[r2SCAN and HSE06] Ba2ErRuO6 (Fm-3m): optical dielectric constant = 5.03, ionic dielectric constant = 19.7, optical refractive index = 2.24, birefringence magnitude = 0.000, reflectance in the transparent region below the gap = 0.147, clamped-ion polarisability = 19.6 Å³ per formula unit
[r2SCAN and r2SCAN+rVV10] hexagonal Ba3Sr3Sb4As2 (P-62m): optical dielectric constant = 9.70, ionic dielectric constant = 4.14, optical refractive index = 3.11, birefringence magnitude = 1.436, reflectance in the transparent region below the gap = 0.264, clamped-ion polarisability = 79.8 Å³ per formula unit
[HSE06] triclinic ZnCrSF5 (P1): optical dielectric constant = 2.40, optical refractive index = 1.55, birefringence magnitude = 0.135, reflectance in the transparent region below the gap = 0.046, clamped-ion polarisability = 9.80 Å³ per formula unit
[r2SCAN and r2SCAN+rVV10] CuAu-ordered CuInTe2 (P-4m2): optical dielectric constant = 11.8, ionic dielectric constant = 2.25, optical refractive index = 3.44, birefringence magnitude = 0.125, reflectance in the transparent region below the gap = 0.302, clamped-ion polarisability = 22.3 Å³ per formula unit; vs lab value: CuInTe2 (I-42d): electronic permittivity 9.2 (298 K), refractive index 3.05 (300 K, long-wavelength limit)
[r²SCAN] hexagonal Ca(OH)Cl (P63mc): optical dielectric constant = 2.77, ionic dielectric constant = 3.94, optical refractive index = 1.66, birefringence magnitude = 0.019, reflectance in the transparent region below the gap = 0.062, clamped-ion polarisability = 5.62 Å³ per formula unit
[r²SCAN] LiScS2 (R-3m): optical dielectric constant = 6.16, ionic dielectric constant = 13.0, optical refractive index = 2.48, birefringence magnitude = 0.338, reflectance in the transparent region below the gap = 0.181, clamped-ion polarisability = 10.8 Å³ per formula unit
[r2SCAN+U and HSE06] tetragonal MnO2 (I4/m): optical dielectric constant = 6.24, ionic dielectric constant = 6.37, optical refractive index = 2.50, birefringence magnitude = 0.359, reflectance in the transparent region below the gap = 0.183, clamped-ion polarisability = 5.13 Å³ per formula unit; vs lab value: MnO2 (phase not stated): refractive index 2.4
[HSE06] anti-K2NiF4-type Ba4Bi2O: optical dielectric constant = 8.61, optical refractive index = 2.93, birefringence magnitude = 0.141, reflectance in the transparent region below the gap = 0.242, clamped-ion polarisability = 44.2 Å³ per formula unit
[HSE06] MgCdTe2 (Pmn21): optical dielectric constant = 5.85, optical refractive index = 2.42, birefringence magnitude = 0.025, reflectance in the transparent region below the gap = 0.172, clamped-ion polarisability = 20.1 Å³ per formula unit
[r²SCAN] triclinic bikitaite (LiAlSi2O6·H2O): optical dielectric constant = 2.31, ionic dielectric constant = 2.50, optical refractive index = 1.52, birefringence magnitude = 0.016, reflectance in the transparent region below the gap = 0.042, clamped-ion polarisability = 10.6 Å³ per formula unit; vs lab value: LiAlSi2O6(H2O) (bikitaite, P21/m): refractive index 1.51 (at 589 nm, least principal value)
[HSE06] rhombohedral Sr3ScIrO6 (R-3c): optical dielectric constant = 4.19, optical refractive index = 2.05, birefringence magnitude = 0.208, reflectance in the transparent region below the gap = 0.118, clamped-ion polarisability = 18.5 Å³ per formula unit
[HSE06] defect chalcopyrite HgIn2Se4: optical dielectric constant = 7.20, optical refractive index = 2.68, birefringence magnitude = 0.019, reflectance in the transparent region below the gap = 0.209, clamped-ion polarisability = 32.2 Å³ per formula unit